Computed values

Crystal; Functional; Remark; Result
Σ5 twist (100) grain boundary in Cu, second form, with C in hole 1 and C in hole 3; PET-MAD (a learned potential); -; "GB segregation energy E_seg per defect -0.533 eV; grain-boundary energy γ_GB 0.521 J/m²; excess volume ΔV/A 0.619 Å"
oxygen on a monolayer of Os on Ir on Os(0001) at +4% strain; the mean of r2SCAN and BEEF-vdW; -; "energy of adsorption of oxygen at 1/4 ML surface coverage -2.98 eV; adsorption energy of oxygen on increasing the coverage from 1/4 to 1/2 ML -2.39 eV; O adsorption energy (θ = 1/2 → 1 ML) -1.80 eV; ΔWF at 1/4 ML coverage -0.01 eV; wavenumber of the perpendicular mode of adsorbed O at 1/4 ML 459 cm^-1; energy of interchanging the first and second layers of the O-covered surface 0.026 eV per atom"
a Σ13(320) grain boundary in Cu with C in hole 1 and S for its roomy atom; PET-MAD (a learned potential); -; "GB segregation energy E_seg per defect -0.456 eV; grain-boundary energy γ_GB 0.197 J/m²; excess volume ΔV/A 1.34 Å"
H3Sn–Cl bond insertion by Sn(CH3)2; ωB97M-V (Psi4); -; "entrance-channel well depth 31.40 kJ mol⁻¹; E(TS) − E(separated reactants) for insertion -16.25 kJ mol⁻¹; overall reaction energy -144.80 kJ mol⁻¹"
Ge diffusion along Si³⁺-O-Ge (Ge replacing Si⁴⁺) at the Si(110)/SiO2 interface (model A, across 1, Si-O-Si angle 125°) under -1.0% strain; PET-MAD (a learned potential); -; "ΔE_f referenced to the same atom in the Si crystal 3.82 eV; reaction energy of the hop 1.19 eV"
elementary palladium diffusion step via S–Si⁴⁺–S around site 30 of the amorphous SiO2 network (model A, substitutional S at both O positions, 127° and 132° Si–O–Si angles); HSE06; -; "reaction energy of the hop -0.0283 eV; E_m 0.334 eV"
oxygen on a monolayer of Lu on Sc(0001) at +7% strain; r2SCAN (VASP, four layers); -; "energy of adsorption of oxygen at 1/4 ML surface coverage -6.66 eV; adsorption energy of oxygen on increasing the coverage from 1/4 to 1/2 ML -6.51 eV; O adsorption energy (θ = 1/2 → 1 ML) -6.39 eV"
a (11-21) grain boundary in Ru with S in hole 2 and its roomy atom taken out; PET-MAD (a learned potential); -; "GB segregation energy E_seg per defect -1.73 eV; grain-boundary energy γ_GB -0.246 J/m²; excess volume ΔV/A 0.612 Å"
molybdenum sigma-11 (113) grain boundary; r2SCAN; -; "grain-boundary energy γ_GB 2.04 J/m²; excess volume ΔV/A 0.305 Å; area-specific resistance (ASR) 0.8152 fΩ m²"
Mo Σ7(123) GB with interstitials S (site 1) and C (site 3) plus S substituting for Mo at the compressed site; r2SCAN (our DFT code, relaxing); -; "GB segregation energy E_seg per defect -1.96 eV; excess volume ΔV/A 1.62 Å; area-specific resistance (ASR) 1.715 fΩ m²"
O/Co(0001) at +7% strain; the mean of r2SCAN and BEEF-vdW; -; "energy of adsorption of oxygen at 1/4 ML surface coverage -2.91 eV; adsorption energy of oxygen on increasing the coverage from 1/4 to 1/2 ML -2.18 eV; O adsorption energy (θ = 1/2 → 1 ML) -1.35 eV; ΔWF at 1/4 ML coverage 0.60 eV; wavenumber of the perpendicular mode of adsorbed O at 1/4 ML 430 cm^-1; energy of interchanging the first and second layers of the O-covered surface 0.00 eV per atom"
adsorbed oxygen on a single-layer Tc skin on Pd(111) (slab strained by +2%); the mean of r2SCAN and BEEF-vdW; -; "energy of adsorption of oxygen at 1/4 ML surface coverage -4.10 eV; adsorption energy of oxygen on increasing the coverage from 1/4 to 1/2 ML -3.56 eV; O adsorption energy (θ = 1/2 → 1 ML) -3.08 eV; ΔWF at 1/4 ML coverage -0.06 eV; wavenumber of the perpendicular mode of adsorbed O at 1/4 ML 429 cm^-1; energy of interchanging the first and second layers of the O-covered surface 0.71 eV per atom"
H3Si–F bond insertion by Al(OH); CCSD(T) at the basis limit; -; "entrance-channel well depth 10.35 kJ mol⁻¹; E(TS) − E(separated reactants) for insertion 65.34 kJ mol⁻¹; overall reaction energy -130.01 kJ mol⁻¹"
Ca migration step via Si(+1)–O–Si(+4) at crossing 10 (135° Si–O–Si angle) of the model C Si(110)–SiO2 boundary; PET-MAD (a learned potential); -; "ΔE_f referenced to the same atom in the Si crystal -3.80 eV; E_m 0.164 eV"
C hopping along O-Si⁴⁺-O at a Si(001)/SiO2 interface, model A (around 31: Si-O-Si 161° and 148°) at -2.5% strain; PET-MAD (a learned potential); -; "reaction energy of the hop -0.298 eV; E_m 1.69 eV"
silicon atom jump along Si(0)-Si(III)-O at the interface between Si(001) and SiO2 (model A, entry 1, with Si-Si distance 2.39 Å and Si-O-Si angle 118°); PET-MAD (a learned potential); -; "ΔE_f referenced to the same atom in the Si crystal 3.55 eV; reaction energy of the hop 0.779 eV"
O/Hf(0001) adsorption system; BEEF-vdW (Quantum ESPRESSO); -; "energy of adsorption of oxygen at 1/4 ML surface coverage -5.94 eV; adsorption energy of oxygen on increasing the coverage from 1/4 to 1/2 ML -5.81 eV; O adsorption energy (θ = 1/2 → 1 ML) -5.29 eV; ΔWF at 1/4 ML coverage -0.14 eV; wavenumber of the perpendicular mode of adsorbed O at 1/4 ML 427 cm^-1"
B-doped a-Ti0.50(Si,Ge)0.50 contact on Si0.5Ge0.5 (wide sample 6, dopant on Ge site 6 in layer 1, coordination 1 Ti + 1 Ge + 2 Si); a tunnelling model on HSE06 with spin–orbit coupling; -; log base 10 of the area-specific contact resistance in Ω cm² -9.02
Ir Σ3(111) grain boundary with Cl substituted at the loose site (2× supercell); PET-MAD (a learned potential); -; "GB segregation energy E_seg per defect -1.69 eV; grain-boundary energy γ_GB -2.02 J/m²; excess volume ΔV/A 1.43 Å"
oxygen on Rh(111) at +5% strain; PET-MAD (a learned potential); -; "energy of adsorption of oxygen at 1/4 ML surface coverage -3.33 eV; adsorption energy of oxygen on increasing the coverage from 1/4 to 1/2 ML -2.72 eV; O adsorption energy (θ = 1/2 → 1 ML) -1.99 eV; wavenumber of the perpendicular mode of adsorbed O at 1/4 ML 450 cm^-1"
the reaction of HF and CH3OH with H3Si-OSiH3; OrbMol (a learned potential, on PBE0 structures); -; "reaction barrier 0.073 eV; energy of products relative to reactants -0.204 eV"
substitutional aluminum impurity at the amorphous-Ni0.50Ge0.50-on-Ge contact (sample 3, atomic plane 1, Ge site 4, first shell of 2 Ni and 2 Ge); HSE06 with spin–orbit coupling; -; "E_seg (bulk → site) -0.465 eV; shift in the Schottky barrier for electrons 0.176 eV"
a Σ5(210) grain boundary in Co with C in hole 1, in a 4-fold cell; PET-OMATPES (a learned potential); -; "GB segregation energy E_seg per defect -0.807 eV; grain-boundary energy γ_GB 1.26 J/m²; excess volume ΔV/A 0.306 Å"
2× supercell of a Σ27(115) Cu GB with S_i in cavity 1 and S_Cu at the large-volume site; r2SCAN; -; "GB segregation energy E_seg per defect -0.908 eV; grain-boundary energy γ_GB -0.0716 J/m²; excess volume ΔV/A 1.36 Å; area-specific resistance (ASR) 1.168 fΩ m²"
Ga for Si in plane 1 (site 1, with 1 Ge and 3 Si as neighbours) at a contact of amorphous Ti0.33(Si,Ge)0.67 on Si0.5Ge0.5, sample 3; r2SCAN; -; "excess volume introduced by the dopant 0.920 Å^3; residual energy after dopant removal 0.00058 eV; magnitude of the residual volume change ΔV_res after dopant removal 0.18 Å^3"
P migration in the +1 charge state along the Si⁰–Si²⁺–O path at the Si(110)/SiO2 interface under +1.5% strain (model A, entry 40, Si–Si distance 2.33 Å, Si–O–Si angle 145°); HSE06; -; "reaction energy of the hop 0.986 eV; E_m 1.26 eV"
substitutional carbon impurity at the amorphous-Ti0.62Si0.38-on-Si contact (sample 1, atomic plane 2, Si site 3, first shell of 1 Ti and 4 Si); r2SCAN (our DFT code, unrelaxed); -; "E_seg (bulk → site) 0.0758 eV; shift in the Schottky barrier for electrons 0.0127 eV"
oxygen hop across the O-Si⁴⁺-O unit at site 50 (Si-O-Si bridges of 129° and 134°) in model B of amorphous SiO2 at an applied strain of -2.1%; PET-MAD (a learned potential); -; "ΔE_f referenced to the same atom in the Si crystal 4.32 eV; E_m 1.86 eV"
Se for Si in the film (site 15, with 5 Ti and 2 Ge as neighbours) at a contact of amorphous Ti0.50(Si,Ge)0.50 on Si0.5Ge0.5, wide sample 9; HSE06 with spin–orbit coupling; the film changed; "E_seg (bulk → site) -2.32 eV; shift in the Schottky barrier for electrons -0.0729 eV"
Σ9(221) grain boundary in Ir with H in hole 1 and H in hole 2 and H in hole 3; r2SCAN (VASP, on a learned potential's structure, coarse mesh); -; GB segregation energy E_seg per defect -0.675 eV
Ga-for-Si substitution at plane 3, site 1 (4-fold coordinated by Si) in a-Ti0.50Si0.50-on-Si contact sample 1; r2SCAN (VASP, relaxed, k points: 4); -; "E_seg (bulk → site) -1.14 eV; shift in the Schottky barrier for electrons 0.220 eV; excess volume introduced by the dopant 0.643 Å^3"
As substituting for Si in the amorphous Ti0.50(Si,Ge)0.50 contact film on Si0.5Ge0.5 (site 7 with 7 Ti, 2 Ge and 1 Si neighbors, wide sample 3); a tunnelling model on HSE06 (our DFT code, unrelaxed); -; log base 10 of the area-specific contact resistance in Ω cm² -8.86